Q: What does vdW-DF-C09 give for a manganese atom occupying a titanium lattice site in perovskite lanthanum titanium trioxide (No. 62) (1/8 substitution)?
A: The spin polarisation near the Fermi level is -17.59 %, the net spin magnetisation per cell is 2.788 μB and the maximum spin magnetic moment on a single atom is 4.192 μB.

Q: What does hybrid DFT (HSE06) give for the (1 0 1) face of intermetallic Mn4FeNi5 (No. 123) (10.7 Å thick film) (remark: doubtful)?
A: The spin polarisation near the Fermi level is 26.76 %.

Task: estimate the DFT (r2SCAN) result for Ag substituting for Pd in PdNi4Cu3 (P2/c) (1 in 4) (remark: doubtful: the average over energy may be far from the value at the Fermi level itself, and can even change the other way).
Answer: spin polarisation near the Fermi level -62.30 %

Task: estimate the DFT-PBEsol result for a silver atom occupying a nickel lattice site in intermetallic Pd7Ni (No. 225) (1/4 substitution).
Answer: spin polarisation near the Fermi level -24.37 %

Q: What does DFT-PBEsol give for a lutetium atom occupying a barium lattice site in cubic BaFeO3 (1/8 substitution) (remark: doubtful)?
A: The spin polarisation near the Fermi level is -31.97 %.

Q: What does DFT (r2SCAN) give for a manganese atom occupying an iridium lattice site in EuIrAl4Si2 (europium iridium aluminum silicide) (No. 123) (1/4 substitution)?
A: The spin polarisation near the Fermi level is 42.57 % and the maximum spin magnetic moment on a single atom is 6.820 μB.

Q: What does DFT (r2SCAN) give for a neutral Mn-on-Si antisite in MnFeSi2 (P4/mmm) (32-atom cell)?
A: The spin polarisation near the Fermi level is -29.62 %, the net spin magnetisation per cell is 7.955 μB and the maximum spin magnetic moment on a single atom is 2.646 μB.

Task: estimate the LDA (VWN) result for the (0 0 1) face of rock salt gadolinium phosphide (11.3 Å thick film) (remark: doubtful).
Answer: spin polarisation near the Fermi level 40.68 %

Task: estimate the HISS result for the (1 0 0) face of intermetallic FePt2Ni (No. 119) (3.7 Å thick film) (remark: doubtful).
Answer: spin polarisation near the Fermi level -19.32 %

Task: estimate the DFT (r2SCAN) result for the (0 1 0) face of intermetallic MnPt6Zn5 (No. 65) (6.0 Å thick film) (remark: not the ground state).
Answer: spin polarisation near the Fermi level 10.60 % and maximum spin magnetic moment on a single atom 4.079 μB

Q: What does mBEEF give for MoVSn2S8 (molybdenum vanadium tin sulfide) (No. 156) (remark: doubtful: the average over energy may be far from the value at the Fermi level itself, and can even change the other way)?
A: The spin polarisation near the Fermi level is 38.60 %.

Q: What does SOGGA give for a neutral O interstitial in Fe4CoAl5 (P4/mmm) (40-atom cell)?
A: The spin polarisation near the Fermi level is -46.64 %, the net spin magnetisation per cell is 12.17 μB and the maximum spin magnetic moment on a single atom is 1.624 μB.

Q: What does DFT (r2SCAN) give for Ga substituting for Ge (3-fold site) in Co2Hf3Ge4 (C2/m) (1 in 16)?
A: The spin polarisation near the Fermi level is -8.09 % and the maximum spin magnetic moment on a single atom is 0.941 μB.

Task: estimate the hybrid DFT (HSE06) result for the (110) surface of Hf4ZrCo5 (P4/mmm) (4.4 Å film).
Answer: spin polarisation near the Fermi level -33.47 %

Task: estimate the DFT (r2SCAN) result for the (11-20) face of intermetallic MnCu3Al6 (No. 156) (4.1 Å thick film).
Answer: spin polarisation near the Fermi level -19.33 % and maximum spin magnetic moment on a single atom 3.946 μB

Task: estimate the hybrid DFT (HSE06) result for the (1 1 0) face of intermetallic MnRh2Ga (No. 225) (6.3 Å thick film) (remark: doubtful).
Answer: spin polarisation near the Fermi level -15.22 %

Q: What does DFT (r2SCAN) give for a copper atom occupying a gold lattice site in intermetallic MnPd9Au2 (No. 123) (1/4 substitution) (remark: doubtful)?
A: The spin polarisation near the Fermi level is -9.13 % and the net spin magnetisation per cell is 11.58 μB.

Q: What does r2SCAN+rVV10 give for the (100) surface of RhCo2Pt (I-4m2) (5.5 Å film) (remark: doubtful)?
A: The spin polarisation near the Fermi level is -48.07 %.

Task: estimate the DFT (r2SCAN) result for a film, in (100) orientation, of intermetallic Cr5Mn (around 13 Å thick, {100} surface in the parent cubic setting, substitutional Fe on the outermost Cr sites) (remark: doubtful: the cells may be in different spin or electronic states, so their differences needn't come from the stated change).
Answer: spin polarisation near the Fermi level -23.29 %

Q: What does rev-vdW-DF2 give for the (111) surface of Co3Ni (Pm-3m) (8.0 Å film) (remark: doubtful)?
A: The spin polarisation near the Fermi level is -73.09 %.

Q: What does DFT (r2SCAN) give for a neutral V vacancy (next to 6 S) in W2V2S5Se3 (P3m1) (36-atom cell) (remark: doubtful: the k-mesh, or the interpolation on it, may be too coarse)?
A: The spin polarisation near the Fermi level is -4.07 % and the net spin magnetisation per cell is 3.542 μB.

Task: estimate the DFT (r2SCAN) result for Sr3Fe2SnO9 (strontium iron tin oxide) (No. 147) (remark: doubtful).
Answer: spin polarisation near the Fermi level 81.08 %

Task: estimate the DFT (r2SCAN) result for the (0 1 0) face of intermetallic MgMnZn6 (No. 38) (4.1 Å thick film) (remark: doubtful).
Answer: spin polarisation near the Fermi level 5.58 %

Task: estimate the r2SCAN+rVV10 result for a niobium atom occupying a platinum lattice site (site 1 of 2) in VPt3S8 (vanadium platinum sulfide) (No. 164) (1/9 substitution) (remark: doubtful: the run may have ended in a false, metastable or unconverged electronic or spin state).
Answer: spin polarisation near the Fermi level 29.31 % and net spin magnetisation per cell 2.422 μB

Q: What does DFT (r2SCAN) give for the (1 1 0) face of intermetallic Y2CoAg (No. 123) (9.5 Å thick film)?
A: The spin polarisation near the Fermi level is 1.27 % and the maximum spin magnetic moment on a single atom is 1.378 μB.

Task: estimate the HISS result for the (110) surface of EuHg (Pm-3m) (10.7 Å film).
Answer: spin polarisation near the Fermi level -9.13 % and maximum spin magnetic moment on a single atom 7.069 μB

Task: estimate the SCAN result for a gold atom occupying an iron lattice site in Fe2Al3Si (iron aluminum silicide) (No. 227) (1/8 substitution) (remark: doubtful).
Answer: spin polarisation near the Fermi level 0.20 % and maximum spin magnetic moment on a single atom 1.527 μB

Task: estimate the DFT (r2SCAN) result for a neutral Pt vacancy (next to 2 Ni, 8 Pt and 2 Zn) in Pt6NiZn2 (Fmmm) (27-atom cell).
Answer: spin polarisation near the Fermi level -20.23 % and maximum spin magnetic moment on a single atom 1.094 μB

Q: What does vdW-DF-cx give for a film, in (110) orientation, of intermetallic FePd2Zn (≈8 Å thick, Zn → Ag substitution at the outermost Zn sites) (remark: doubtful)?
A: The spin polarisation near the Fermi level is -48.88 %.

Q: What does DFT (r2SCAN) give for a manganese atom occupying a titanium lattice site (site 3 of 4) in WTi2C2Si (No. 156) (1/16 substitution)?
A: The spin polarisation near the Fermi level is 1.39 %, the net spin magnetisation per cell is 2.46 μB and the maximum spin magnetic moment on a single atom is 2.421 μB.

Task: estimate the DFT-PBEsol result for the (0 1 0) face of Ag2NiGaF8 (silver nickel gallium fluoride) (No. 65) (3.7 Å thick film) (remark: doubtful).
Answer: spin polarisation near the Fermi level -21.75 %

Q: What does HISS give for the (1 1 0) face of intermetallic FeCoNi4 (No. 25) (6.0 Å thick film) (remark: doubtful)?
A: The spin polarisation near the Fermi level is 2.82 %.